Compound, Space group, Method, Theoretical G0W0 band gap used for the impact ionization rates [eV], Onset energy of fast impact ionization for holes (G0W0) [eV], Electron lifetime τ(Ec + 15 eV) from G_0W_0 [fs]
tetragonal O5Ra3S2Sn2, I4/mmm, G0W0 from r²SCAN, 1.75, 5.1, 2.26